Computed values

compound & space group & functional & incompressibility [GPa] & experimental value \\
\hline
cubic Ca$_3$SnTe$_4$ & Pm$\bar{3}$m & GGA-PBEsol & 41 & - \\
trigonal TiSi$_3$C$_4$ & P3m1 & GGA-PBEsol & 204 & - \\
monoclinic ordered MgSi$_{0.5}$Ge$_{0.5}$O$_3$ & Cm & rigid-ion Morse (force field) & 133 & - \\
monoclinic ZnGeO$_2$ & Pm & GGA-PBEsol & 31 & - \\
zinc-blende Si$_{0.5}$Ge$_{0.5}$ & F$\bar{4}$3m & optB88-vdW & 73 & - \\
cubic CdCuAl$_4$O$_8$ & F$\bar{4}$3m & MACE-MPA-0 (machine-learned potential) & 168 & - \\
tetragonal ordered LiZnAs$_{0.5}$P$_{0.5}$ & P$\bar{4}$m2 & r²SCAN & 65 & - \\
rhombohedral BiSbSe$_3$ & R3m & PBEsol+D3 & 52 & - \\
monoclinic In$_2$Ga$_4$N$_3$As$_3$ & Cm & GGA-PBEsol & 77 & - \\
monoclinic ordered Ga$_{0.5}$Al$_{0.5}$Sb$_{0.25}$As$_{0.75}$ & Pm & GGA-PBE & 59 & - \\
Ge & - & r²SCAN & 71 & bulk modulus 75 GPa (4-coordinated) \\
hexagonal HfZrVRe$_3$ & P6$_3$mc & SevenNet-l3i5 (machine-learned potential) & 233 & - \\